PBEsol gives ZrTi3Se8 (Cm, No. 8) (remark: doubtful: the cell and its end members may not have kept one structure) a ZrSe2–TiSe2 mixing energy (P21/m endmembers as reference) of 4.639 meV per atom.